Crystal, System, Theory, Remark, Bond length O-H [Å], Bond length O-Ga [Å], Bond length O-Ga (to the surface) [Å], Height above the adsorbate-free surface's top heavy atom [Å]
amorphous InGaZnO₄ with 6.9 OH groups/nm², "O atom (in C2H6GaO; bonded to H and Ga, and to Ga of the surface) of the adsorbed product of the step O-GaEt2* + H2O → O-GaEt(OH)* + C2H6 (earlier: GaEt3 binds at O-H and loses Et as C2H6), surface coverage 0.86 nm⁻²", r2SCAN+rVV10, "one small patch, and a learned potential made the glass; the surface is metastable, as it has a lower form; the product may have lower forms", 0.96, 1.98, 1.91, 0.6